GaInAsSb (P3m1) | PBE | a-axis length: 4.375 Å | lattice parameter c: 7.202 Å | volumetric mass density: 5.303 g cm⁻³ | mean NN distance: 2.595 Å | average nearest-neighbor distance around As (CN = 4): 2.639 Å
ordered Sc2.5In0.5YN4 (Pm) | r2SCAN | volume per atom: 12.4 Å3/atom
ordered W0.5Mo0.5Si2 (Pmmn), point defect V_{Mo}^×, 24-atom supercell, referenced to the pure elements | PBE | formation enthalpy: 3.73 eV
ordered Mg0.25Zn0.75O (Amm2), point defect N_{O} (next to 1 Mg and 3 Zn), substitution level 1/16 | LDA | cell spin magnetic moment: 1 Bohr magnetons | largest local spin magnetic moment μ_spin: 0.310 Bohr magnetons
rhombohedral chromium trichloride, 2D slab, 1L nanosheet | vdW-DF-cx | cleavage energy: 0.33 J/m²
tr6-calcium disilicide, point defect V_{Si}^× (site 2 of 2), 24-atom simulation cell, Ca-rich chemical potentials | PET-OMat-S (machine-learned potential) | formation enthalpy: 1.62 eV
wurtzite AlN (P63mc), (10-10) surface, 16.2 Å film | PBEsol | EA: 2.97 eV [experiment: AlN (wurtzite, P63mc): electron affinity = 1.9 eV (298 K)]
PdTiSi2 (P2_1/m), (010) facet, film 5.3 angstroms in thickness | PBEsol | work function φ: 4.54 eV
Cs2MnH5F (I4mm) | PBEsol | volumetric mass density: 3.383 g cm⁻³ | mean NN distance: 1.972 Å | a-axis length: 6.133 Å | lattice parameter c: 9.000 Å | mean nearest-neighbour distance of F: 1.884 Å | mean nearest-neighbour distance of H: 1.627 Å
BiSb5Se9, sheet | HSE06 | EA: 4.71 eV
KNaLi2Se2 (P4mm), Br substituting for Se (site 1 of 2), 1 in 8 | PW91 (remark: doubtful) | cell spin magnetic moment: 0.101 Bohr magnetons | largest local spin magnetic moment μ_spin: 0.020 Bohr magnetons
Pt3ZrSe8, 2D slab | PBEsol | heat of formation: -0.52 eV atom⁻¹
1T-tantalum(IV) sulfide (P-3m1), point defect Sc_{Ta}, x_Sc = 25% | r²SCAN+D3(BJ) | a-axis length: 3.453 Å | lattice parameter c: 5.842 Å | average bond length at the dopant site (6 nearest neighbors): 2.527 Å | volume change per atom: 4.046 %
Ta (Im-3m), (110) surface, 7.0 Å film | PBE | surface energy: 2.35 J/m² [experiment: Ta (Im-3m): mean surface energy = 2.5 J/m² (solid at melting point)]
NiCoFe2 (I-4m2) | MACE-MPA-0 (machine-learned potential) | heat of formation: 0.02 eV atom⁻¹
ZnIr2B2 (I4/mmm), (101) facet, film 5.8 angstroms in thickness | LAK (remark: doubtful: it includes the strain energy of another functional's geometry) | surface energy: 1.77 J/m²